First-principles data

1. zirconium nitride chloride (ZrNCl), two-dimensional crystal, -2.4% equibiaxial in-plane strain: DFT (r2SCAN) ionization potential 6.6 eV
2. orthorhombic LaPt2GeAs [Pmm2, no. 25]: PET-MAD-S 1.6 (machine-learned potential) lowest optical phonon at the zone centre (negative if imaginary) -53.53 cm⁻¹
3. trigonal ordered GaTe0.25Se0.75 [P3m1, no. 156], -1.5% [1-100] uniaxial strain: PBE+D3(BJ) hole mass (harmonic mean over directions) 0.207 m_e, energy relative to the unstrained cell 1.536 meV/atom, uniaxial stress, positive in tension -1.199 GPa
4. LuYAl2O6 [Pmma], Pmma order with 67% unlike pairs: DFT (r2SCAN) volume 10 Å³/atom
5. B20 nickel monosilicide, -3% [111] uniaxial strain: DFT (PBE) energy relative to the unstrained cell 6.225 meV/atom, uniaxial stress, positive in tension -5.362 GPa
6. monoclinic ordered Ta0.25Nb0.75S1.75Te0.25 [Cm, no. 8]: r²SCAN+rVV10 (remark: doubtful: it includes the strain energy of another functional's geometry) formation energy -1.2 eV/atom
7. trigonal ordered In0.5Ga0.5P0.5Sb0.5 [P3m1, no. 156], +2.4% biaxial strain parallel to (0001): DFT (PBE) (remark: without LO-TO splitting) highest zone-center phonon 306 cm-1
8. monoclinic Cs2Rb2NI [Pm, no. 6]: DFT (PBEsol) calculated band gap 0.0 eV
9. In2GaAlSb4 [Pmm2], -2% uniaxial strain along [010]: DFT (LDA) energy relative to the unstrained cell 2.837 meV/atom, uniaxial stress, positive in tension -1.465 GPa
10. RuIn3 [P42/mnm], +3.6% biaxial strain in the (001) plane: DFT (r2SCAN) calculated band gap 0.2 eV
11. scheelite-type potassium pertechnetate: DFT (PBE) lowest optical phonon at the zone centre (negative if imaginary) 63.20 cm⁻¹
12. orthorhombic BaHfV2O7 [Imma, no. 74]: DFT (r2SCAN) density 6.575 g/cm³, mean distance to the nearest neighbour 1.977 Å, lattice constant a 6.917 Å, lattice constant b 7.314 Å, lattice constant c 10.58 Å, mean distance from the V site to its 6 nearest neighbours 1.981 Å
13. tetragonal ordered Zr0.25Ti0.75O2 [P-4m2, no. 115], +3% uniaxial deformation along [001], cell otherwise fixed: GFN1-xTB (tight binding) energy relative to the unstrained cell 3.553 meV/atom, uniaxial stress, positive in tension 3.365 GPa
14. monoclinic ordered W0.8Mo0.2N [Cm, no. 8]: DFT (r2SCAN) volume 10 Å³/atom
15. 24R-silicon carbide: PBE+rVV10L (remark: doubtful: it includes the strain energy of another functional's geometry) formation energy -0.3 eV/atom [observed: SiC (cubic, beta, F-43m): formation enthalpy -65.3 kJ/mol (298.15 K)]
16. tetragonal zirconia, +2.4% biaxial (001) strain at constant perpendicular cell length: rigid-ion Morse (force field) (remark: doubtful) lowest optical phonon at the zone centre (negative if imaginary) 370.8 cm⁻¹
17. monoclinic ordered Hg0.5Zn0.5Ga2S4 [C2, no. 5], under 1.5 GPa pressure: revPBE calculated smallest direct gap 1.810 eV
18. C15 SrIr2: DFT (PBEsol) lattice constant a 7.648 Å, density 14.02 g/cm³, mean distance to the nearest neighbour 2.859 Å, shortest distance from Sr to its first shell of neighbours 3.171 Å, longest distance from Sr to its first shell of neighbours 3.312 Å [observed: a = 7.7 Å (C15)]
19. monoclinic ordered Ta0.5Nb0.5VO5 [Pm, no. 6], +3.38% [010]/[100] shear strain: DFT (r2SCAN) (remark: doubtful) electron effective mass 2.70 m_e
20. orthorhombic ordered Ba0.5Ca0.5SnO3 [Imm2, no. 44]: DFT (PBE) volume 14 Å³/atom
21. Al2SnO5 [Cmcm]: PBE+D3(BJ) (remark: doubtful: it includes the strain energy of another functional's geometry) formation energy -2.5 eV/atom
22. LuYHg6 [R-3m]: DFT (r2SCAN) calculated band gap 0.0 eV
23. wurtzite magnesium selenide [P63mc, no. 186]: PET-OMAD-S (machine-learned potential) elastic constant C44 10.34 GPa, Poisson's ratio (Hill average) 0.393, longitudinal speed of sound in a polycrystal 4.409 km/s, transverse speed of sound in a polycrystal 1.852 km/s, elastic Debye temperature 210.1 K
24. tetragonal Zr2Rh [I4/mcm, no. 140], -1.5% biaxial strain parallel to (001): PET-OMat-S (machine-learned potential) lowest optical phonon at the zone centre (negative if imaginary) 74.31 cm⁻¹